Simulation summary

monoclinic C18H8N4O2 in C2/m by r2SCAN+rVV10 → quadrupole coupling size (N) 5.14 MHz, highest NQR line (N) 4.45 MHz
trigonal Nb3SeBr4Cl3 in P3m1 by r2SCAN+rVV10 → hole mass (in the ab plane) 8.0 m_e, hole mass (along c) 9.5 m_e
tetragonal MgFe2Rh3 intermetallic in P4/mmm by r²SCAN → site moments (Mg) -0.04 μB, site moments (Fe) 3.47 μB
monoclinic CsTlGeOSe2 in C2/m by r2SCAN+rVV10 → field gradient Vzz (Ge) 8.86 ×10²¹ V/m², field gradient's asymmetry (Ge) 0.24, quadrupole coupling size (Ge) 42.0 MHz, highest NQR line (Ge) 6.97 MHz, field gradient Vzz (O) 9.09 ×10²¹ V/m², field gradient's asymmetry (O) 0.95
orthorhombic strontium indium aluminum sulfide (Sr2InAlS5) in Cmc21 by r2SCAN shifted to the HSE06 gap → refractive index at long wavelengths 2.28, electronic permittivity 5.18, refractive index at 589 nm 2.38, birefringence at long wavelengths 0.030, birefringence at 589 nm 0.029, Abbe number 16
Sc14MgZr in Amm2 by r²SCAN → electrons per atom (filled shells, Sc 3d) 1.9, band centre from the Fermi level (filled shells, Sc 3d) -0.87 eV, electrons per atom (filled shells, Zr 4d) 3.3, band centre from the Fermi level (filled shells, Zr 4d) -0.95 eV
orthorhombic Cd2GeP4 in Pnma by r²SCAN → bulk modulus 62 GPa
Ca2FeSbO6 in I4/m by r2SCAN+U → nearest neighbours (Sb–O) 1.97 Å, nearest neighbours (Fe–O) 1.99 Å, nearest neighbours (Ca–O) 2.44 Å